Computed values

Calculations on a surface Ni atom (bonded to 5 Si, and to Si of the adsorbate; level with the adsorbate-free surface's top heavy atom) beside reacted Si2H6 (split into H4Si2 (on Ni) and 2 × H (on Si)) on bare NiSi(010), in the setting Pnma, whose b is the shortest axis (coverage 0.89 per nm²) with r2SCAN+rVV10 (remark: the thin slab distorts; the surface is metastable, as it has a lower form; other products may be lower) yield a shortest Ni-Si bond distance of 2.31 Å, a longest Ni-Si bond distance of 2.56 Å and a bond length between surface Ni and adsorbate Si of 2.34 Å.